Calculated properties

ReCl₆ (R-3), under an applied pressure of 2 GPa by r2SCAN+rVV10 -> average DOS within approximately ±0.2 eV of the Fermi level 0.446 states/eV per atom, near-EF spin polarization 99.68 %, largest atomic spin magnetic moment 0.936 Bohr magnetons
LaCuOSe (P4/nmm), -1.6% biaxial strain parallel to (001) by GW (G₀W₀@PBE) -> calculated minimum direct band gap 2.561 eV; vs observed: unstrained LaCuOSe (tetragonal, P4/nmm): band gap = 2.82 eV (direct)
Cu₃In₂AlO₆ (C2/m), +1.5% biaxial strain parallel to (010) by MACE-MPA-0 (machine-learned potential) -> energy relative to the unstrained structure 5.052 meV atom⁻¹, mean in-plane stress σ∥ (positive = tensile) 4.097 GPa
InGaAl2N4 (Cm), -2.4% uniaxial strain along [010] by HSE06@PBE -> calculated minimum direct band gap 2.992 eV
Fe₃P₂O₁₀ (C2/m), uniaxially strained by -1% along [100] by DFT (PBE) -> average DOS within approximately ±0.4 eV of the Fermi level 0.329 states/eV per atom, near-EF spin polarization -29.31 %, largest atomic spin magnetic moment 3.840 Bohr magnetons, energy relative to the unstrained structure 0.466 meV atom⁻¹, σ (uniaxial, tension positive) -1.153 GPa
BiNbC2 (P63mc) by DFT (PBE) -> electron effective mass m* 0.44 mₑ
FeC₂N₂Te₂ (C2/m) by rev-vdW-DF2 -> harmonic average of the effective mass of holes over crystal directions 2.059 mₑ
HfZrS₂Se₂ (P-3m1), biaxially strained by +2% in the (0001) plane, cell otherwise fixed by HSEsol -> calculated minimum direct band gap 1.796 eV